compound & functional & remark & E$_{ads}$ (negative if bound) [eV] & E$_{f}$ [H$_{2}$O(g)/SiH$_{4}$(g)/H$_{2}$(g) reference] [eV] \\
\hline
SiO adsorbed on the (111) facet of NiSi$_{2}$ with Si as the terminating layer & optB88-vdW//rev-vdW-DF2 & the same calculation in rev-vdW-DF2 missed its lab check & -2.53 & -1.30 \\